| Crystal | Symmetry | Case | Functional | Result |
|---|---|---|---|---|
| Al$_2$GaCa | - | film with its surfaces parallel to the (001) planes, approximately 11 Å thick, indexed in the ordered unit cell, with Sn on the outermost Al sites | PBEsol | avg. NN distance r$_{NN}$ 2.696 Å; distance between the outermost atomic planes 10.62 Å; nearest-neighbor distance between a substituted site and the rest of the film 2.773 Å |
| rocksalt cerium monoxide | - | (001) slab, 7.4 Å thick | r2SCAN | avg. NN distance r$_{NN}$ 2.436 Å; z$_{max}$ − z$_{min}$ of the slab's atomic positions 5.106 Å; separation of the closest pair of atoms 2.385 Å |
| tetragonal Co$_2$SrPAs | No. 107 | (100) slab, 7.6 Å thick | PBEsol | avg. NN distance r$_{NN}$ 2.355 Å; z$_{max}$ − z$_{min}$ of the slab's atomic positions 6.263 Å; separation of the closest pair of atoms 2.095 Å |
| tetragonal Mn$_2$YGe$_2$ | No. 139 | (100) slab, 3.9 Å thick | PBEsol | avg. NN distance r$_{NN}$ 2.491 Å; z$_{max}$ − z$_{min}$ of the slab's atomic positions 2.648 Å; separation of the closest pair of atoms 2.381 Å |
| orthorhombic Fe$_2$LaPN | No. 63 | (100) slab, 7.5 Å thick | r2SCAN | avg. NN distance r$_{NN}$ 2.024 Å; z$_{max}$ − z$_{min}$ of the slab's atomic positions 5.720 Å; separation of the closest pair of atoms 1.708 Å |
| tetragonal RuY$_2$F$_2$ | No. 139 | (100) slab, 3.5 Å thick | PBEsol | avg. NN distance r$_{NN}$ 2.328 Å; z$_{max}$ − z$_{min}$ of the slab's atomic positions 2.229 Å; separation of the closest pair of atoms 2.255 Å |
| cuprite dicopper oxide | - | (311) slab, 5.1 Å thick | r2SCAN | avg. NN distance r$_{NN}$ 1.836 Å; z$_{max}$ − z$_{min}$ of the slab's atomic positions 4.176 Å; separation of the closest pair of atoms 1.797 Å |
| trigonal Sc$_3$As$_2$S | No. 164 | (10$\bar{1}$0) slab, 16.3 Å thick | r2SCAN | avg. NN distance r$_{NN}$ 2.623 Å; z$_{max}$ − z$_{min}$ of the slab's atomic positions 15.54 Å; separation of the closest pair of atoms 2.499 Å |
| Mg$_8$SiSn$_3$ | - | film with its surfaces parallel to the (111) planes, ~12 Å thick, outermost Mg replaced by Cd | PBEsol | avg. NN distance r$_{NN}$ 2.759 Å; distance between the outermost atomic planes 8.851 Å; nearest-neighbor distance between a substituted site and the rest of the film 2.638 Å |
| tetragonal Au$_4$Nb | No. 87 | (110) slab, 13.5 Å thick | r2SCAN | avg. NN distance r$_{NN}$ 2.807 Å; z$_{max}$ − z$_{min}$ of the slab's atomic positions 12.42 Å; separation of the closest pair of atoms 2.761 Å |
| cubic NiInSb | No. 216 | (110) slab, 8.7 Å thick | r2SCAN | avg. NN distance r$_{NN}$ 2.613 Å; z$_{max}$ − z$_{min}$ of the slab's atomic positions 6.893 Å; separation of the closest pair of atoms 2.529 Å |
| rhombohedral RuAg | No. 166 | (11$\bar{2}$0) slab, 8.1 Å thick | r2SCAN | avg. NN distance r$_{NN}$ 2.593 Å; z$_{max}$ − z$_{min}$ of the slab's atomic positions 7.146 Å; separation of the closest pair of atoms 2.425 Å |
| Au2Cu3Al2 | - | (001) film, about 13 Å thick (on the ordered crystal's own axes), with Ga for the outermost Al | PBEsol | avg. NN distance r$_{NN}$ 2.557 Å; distance between the outermost atomic planes 11.13 Å; nearest-neighbor distance between a substituted site and the rest of the film 2.508 Å |
| tetragonal sodium aluminum iodide (NaAlI$_4$) | No. 82 | (100) slab, 17.8 Å thick | HSE06 | avg. NN distance r$_{NN}$ 2.641 Å; z$_{max}$ − z$_{min}$ of the slab's atomic positions 17.34 Å; separation of the closest pair of atoms 2.521 Å |
| rhombohedral Ag$_3$Pt$_2$ | No. 166 | (10$\bar{1}$1) slab, 4.8 Å thick | r2SCAN | avg. NN distance r$_{NN}$ 2.691 Å; z$_{max}$ − z$_{min}$ of the slab's atomic positions 3.924 Å; separation of the closest pair of atoms 2.634 Å |
| orthorhombic NiTiAs | No. 62 | (001) slab, 10.6 Å thick | r2SCAN | avg. NN distance r$_{NN}$ 2.439 Å; z$_{max}$ − z$_{min}$ of the slab's atomic positions 9.319 Å; separation of the closest pair of atoms 2.327 Å |
| orthorhombic MoCS | No. 36 | (010) slab, 5.0 Å thick | PBEsol | avg. NN distance r$_{NN}$ 1.878 Å; z$_{max}$ − z$_{min}$ of the slab's atomic positions 3.636 Å; separation of the closest pair of atoms 1.775 Å |
| monoclinic TaTiO$_4$ | No. 13 | (010) slab, 5.6 Å thick | r2SCAN | avg. NN distance r$_{NN}$ 1.892 Å; z$_{max}$ − z$_{min}$ of the slab's atomic positions 4.339 Å; separation of the closest pair of atoms 1.865 Å |
| Au$_2$PtLa$_8$ | - | film with its surfaces parallel to the (110) planes, approximately 10 Å thick, indexed in the ordered unit cell, with Y on the outermost La sites | PBEsol | avg. NN distance r$_{NN}$ 2.939 Å; distance between the outermost atomic planes 9.102 Å; nearest-neighbor distance between a substituted site and the rest of the film 2.714 Å |
| tetragonal PtCuSrGe$_2$ | No. 119 | (100) slab, 8.6 Å thick | r2SCAN | avg. NN distance r$_{NN}$ 2.576 Å; z$_{max}$ − z$_{min}$ of the slab's atomic positions 7.104 Å; separation of the closest pair of atoms 2.446 Å |
| Ca4Zn3Sn | R-3m | (10-10) surface, 7.5 Å film | r2SCAN | avg. NN distance r$_{NN}$ 3.089 Å; z$_{max}$ − z$_{min}$ of the slab's atomic positions 6.432 Å; separation of the closest pair of atoms 2.965 Å |
| orthorhombic Co$_3$Mo$_2$Si$_4$ | No. 44 | (100) slab, 7.7 Å thick | r2SCAN | avg. NN distance r$_{NN}$ 2.289 Å; z$_{max}$ − z$_{min}$ of the slab's atomic positions 5.900 Å; separation of the closest pair of atoms 2.207 Å |
| orthorhombic IrSr$_2$O$_3$ | No. 71 | (100) slab, 5.5 Å thick | r2SCAN | avg. NN distance r$_{NN}$ 2.121 Å; z$_{max}$ − z$_{min}$ of the slab's atomic positions 3.712 Å; separation of the closest pair of atoms 1.914 Å |
| Hf2PbC | P63/mmc | (11-20) surface, 6.7 Å film | r2SCAN | avg. NN distance r$_{NN}$ 2.395 Å; z$_{max}$ − z$_{min}$ of the slab's atomic positions 5.232 Å; separation of the closest pair of atoms 2.137 Å |